Compound  Symmetry  System  measured  Method  Remark  Result
orthorhombic Ca2In2O5  Ima2, #46  -  -  optB88-vdW  doubtful  reciprocal of the direction-averaged inverse hole effective mass 0.903 m_0
hexagonal KSrCO3F  P-6m2, #187  uniaxial strain ∥ [0001]: +4.5%, transverse dimensions constant  -  r²SCAN  doubtful  reciprocal of the direction-averaged inverse hole effective mass 1.980 m_0
Ga5AlN6  R3  -1.6% biaxial strain in the (0001) plane  -  LDA  -  reciprocal of the direction-averaged inverse hole effective mass 0.518 m_0
zinc-blende gallium antimonide  -  at a pressure of 3 GPa  GaSb (F-43m) at ambient pressure: hole mass = 0.06 m_e (smallest effective mass)  GLLB-SC  -  reciprocal of the direction-averaged inverse hole effective mass 0.084 m_0
monoclinic MgCd2ZnTe4  Cm, #8  applied [100]–[010] shear of +1.5%  -  LDA  -  reciprocal of the direction-averaged inverse hole effective mass 0.213 m_0; E_strain 0.284 meV per atom; shear component of the stress tensor 0.186 GPa
BaSrZrTiO6  Pmm2  +3% biaxial strain in the (001) plane  -  rSCAN  doubtful  reciprocal of the direction-averaged inverse hole effective mass 1.573 m_0
ZnHgBr4  -  sheet, +3.6% biaxial strain in its plane  -  SCAN  -  reciprocal of the direction-averaged inverse hole effective mass 0.953 m_0; E_strain 14.50 meV per atom; mean in-plane stress (σxx + σyy)/2 (negative in compression) 1.475 N/m
trigonal KCuSeO6  P312, #149  at a pressure of 12 GPa  -  PBEsol+D3(BJ)  doubtful  reciprocal of the direction-averaged inverse hole effective mass 3.255 m_0
Cd2SnGeO6  R3  +1% biaxial strain in the (0001) plane  -  r²SCAN  -  reciprocal of the direction-averaged inverse hole effective mass 2.244 m_0
orthorhombic BiSbS2I2  Pmn21, #31  -  -  r²SCAN+rVV10  -  reciprocal of the direction-averaged inverse hole effective mass 0.562 m_0
rhombohedral ScBPAs  R3m, #160  -  -  GGA-PBEsol  doubtful: the gap is so narrow that the bands may be inverted  reciprocal of the direction-averaged inverse hole effective mass 0.550 m_0
rhombohedral Ce2BaSnO6  R3, #146  in the Ce2SnPbO6 lattice  -  GGA-PBEsol  doubtful  reciprocal of the direction-averaged inverse hole effective mass 2.074 m_0
hexagonal ordered W0.25Mo0.75O2  P-6m2, #187  -1% uniaxial deformation along [1-100]  -  LDA  -  reciprocal of the direction-averaged inverse hole effective mass 0.527 m_0
orthorhombic NaLiAl2S4  C2221, #20  -  -  GGA-PBE  -  reciprocal of the direction-averaged inverse hole effective mass 1.120 m_0
Ca4IBr7  Cm  -  -  r²SCAN  -  reciprocal of the direction-averaged inverse hole effective mass 1.687 m_0
Hg2ZnS3  C2  -  -  PBE+D3  -  reciprocal of the direction-averaged inverse hole effective mass 0.815 m_0
monoclinic ordered Ge1.5Si1.5N4  Pm, #6  -2.25% uniaxial deformation along [010]  -  GGA-PBEsol  doubtful  reciprocal of the direction-averaged inverse hole effective mass 3.572 m_0
orthorhombic Pb2BiTaO6  Amm2, #38  under biaxial strain of +0.5% in the (001) plane  -  GGA-PBEsol  -  reciprocal of the direction-averaged inverse hole effective mass 0.586 m_0; E_strain 0.304 meV per atom; direction-averaged in-plane stress σip (positive for tension) 0.632 GPa
triclinic lithium ditungstate (Li2W2O7)  P-1, #2  under biaxial strain of -1% in the (001) plane  -  optB88-vdW  doubtful  reciprocal of the direction-averaged inverse hole effective mass 5.189 m_0
rhombohedral ordered Zn0.5Hg0.5S  R3m, #160  -  -  GLLB-SC  -  reciprocal of the direction-averaged inverse hole effective mass 0.291 m_0
HfSi4C5  R3m  -  -  GGA-PBE  doubtful  reciprocal of the direction-averaged inverse hole effective mass 1.519 m_0
orthorhombic Hf2SnO6  Immm, #71  -  -  GGA-PBEsol  doubtful  reciprocal of the direction-averaged inverse hole effective mass 1.239 m_0
hexagonal silica (SiO2)  P6222, #180  -  -  GGA-PBE  doubtful  reciprocal of the direction-averaged inverse hole effective mass 2.873 m_0
monoclinic GeSiN2O  Cm, #8  -  -  GGA-PBEsol  -  reciprocal of the direction-averaged inverse hole effective mass 1.754 m_0
monoclinic ordered Ga0.25Al0.75N  Cm, #8  under biaxial strain of -1.5% in the (001) plane  -  GGA-PBEsol  -  reciprocal of the direction-averaged inverse hole effective mass 0.677 m_0; E_strain 6.036 meV per atom; direction-averaged in-plane stress σip (positive for tension) -6.023 GPa
alpha-PbF2  Pnma  -  -  LDA  -  reciprocal of the direction-averaged inverse hole effective mass 1.661 m_0
Mg3PAs  Pmm2  -  -  PW91  doubtful  reciprocal of the direction-averaged inverse hole effective mass 0.351 m_0
rhombohedral MgZn5O6  R3, #146  under biaxial strain of +1% in the (0001) plane  -  vdW-DF-cx  -  reciprocal of the direction-averaged inverse hole effective mass 0.588 m_0
orthorhombic CuH2AsO4  Pna21, #33  -1.5% uniaxial deformation along [010]  -  GGA-PBE  doubtful: the gap is so narrow that the bands may be inverted  reciprocal of the direction-averaged inverse hole effective mass 4.441 m_0
monoclinic TiSi2O6  C2, #5  under biaxial strain of +1% in the (100) plane  -  r²SCAN  -  reciprocal of the direction-averaged inverse hole effective mass 2.613 m_0
orthorhombic K2CuAs  Cmcm, #63  at a pressure of 1.5 GPa  -  r²SCAN+D3(BJ)  -  reciprocal of the direction-averaged inverse hole effective mass 2.035 m_0
GaIn2BN4  Cm  at 6 GPa  -  rSCAN  -  reciprocal of the direction-averaged inverse hole effective mass 0.300 m_0